DFT results

1. association complex formed by PtCl₂(CO)₂ and Al(CH₃)₃ in the gas phase before they exchange ligands to yield Pt(CH₃)Cl(CO)₂ and Al(CH₃)₂Cl, S = 0: ωB97X-D3(BJ) r(Pt–Cl) of the scissile bond 2.31 Å, MBO of the Pt–Cl bond that breaks in the reaction 0.65, r(Al–C) of the scissile bond 1.97 Å, MBO of the Al–C bond that breaks in the reaction 1.02, Pt-C internuclear distance for the bond formed in going from reactants to products 3.33 Å, MBO(Pt–C) for the bond formed during the reaction 0.06
2. gaseous PtCl2⁻, doublet, anion of: platinum dichloride: ωB97X-D3(BJ) distance between the central Pt atom and a coordinating Cl atom 2.259 Å, Cl–Pt–Cl angle 180 °